Computed values

With HSE, we obtain for As on O's site in β-Ga2O3 (C2/m) (charge +2, spin 1/2, on the O site with 3 Ga at a mean 1.91 Å, about C1 symmetry) (remark: this charge is never the stable one) a combined contribution of all arsenic atoms to the net spin magnetisation of 0.56 electrons, a combined contribution of all gallium atoms to the net spin magnetisation of 0.11 electrons and a combined contribution of all oxygen atoms to the net spin magnetisation of 0.33 electrons.

With r2SCAN on HSE06 geometries, we obtain for As on Si's site next to interstitial O in alpha-quartz SiO2 (P3221) (charge 0, spin 1/2, about C1 symmetry) a combined contribution of all arsenic atoms to the net spin magnetisation of -0.02 electrons, a combined contribution of all oxygen atoms to the net spin magnetisation of 1.02 electrons and a combined contribution of all silicon atoms to the net spin magnetisation of 0.00 electrons.

With DD-PBE0 on HSE06 geometries, we obtain for a complex of substitutional arsenic on the silicon site and a silicon vacancy in 4H-carborundum (4H, charge state -1, S = 1, kk configuration on the Si sublattice, approx. C1 symmetry) a combined contribution of all arsenic atoms to the net spin magnetisation of 0.00 electrons, a combined contribution of all carbon atoms to the net spin magnetisation of 1.88 electrons and a combined contribution of all silicon atoms to the net spin magnetisation of 0.12 electrons.

Calculations on substitutional chlorine on the arsenic site in zinc-blende gallium(III) arsenide (F4̄3m) (+1 charge state, S = 1/2, near-C3v symmetry) with PBEsol on HSE06 geometries (remark: this charge is never the stable one) yield a combined contribution of all arsenic atoms to the net spin magnetisation of 0.33 electrons, a combined contribution of all chlorine atoms to the net spin magnetisation of 0.07 electrons and a combined contribution of all gallium atoms to the net spin magnetisation of 0.60 electrons.

With HSE, we obtain for interstitial As in diamond cubic Si (Fd-3m) (charge 0, spin 1/2, about Cs symmetry) a combined contribution of all arsenic atoms to the net spin magnetisation of 0.43 electrons and a combined contribution of all silicon atoms to the net spin magnetisation of 0.57 electrons.

With HSE, we obtain for substitutional arsenic on the nitrogen site in β-trisilicon tetranitride (net charge +1, electron spin 1/2, host N site with 3 bonds to Si averaging 1.73 Å, symmetry close to C_3h) (remark: this charge is never the stable one) a combined contribution of all arsenic atoms to the net spin magnetisation of 0.61 electrons, a combined contribution of all nitrogen atoms to the net spin magnetisation of 0.34 electrons and a combined contribution of all silicon atoms to the net spin magnetisation of 0.05 electrons.

Calculations on substitutional arsenic on the oxygen site in monoclinic hafnium dioxide (net charge +2, electron spin 1/2, host O site with 3 bonds to Hf averaging 2.08 Å, symmetry close to C1) with r2SCAN on HSE06 geometries (remark: this charge is never the stable one) yield a combined contribution of all arsenic atoms to the net spin magnetisation of 0.50 electrons, a combined contribution of all hafnium atoms to the net spin magnetisation of 0.16 electrons and a combined contribution of all oxygen atoms to the net spin magnetisation of 0.34 electrons.

Calculations on substitutional arsenic on the gallium site in wurtzite gallium(III) nitride (+1 charge state, S = 1/2, near-C3v symmetry) with PBEsol on HSE06 geometries (remark: this charge is never the stable one) yield a combined contribution of all arsenic atoms to the net spin magnetisation of 0.19 electrons, a combined contribution of all gallium atoms to the net spin magnetisation of 0.08 electrons and a combined contribution of all nitrogen atoms to the net spin magnetisation of 0.73 electrons.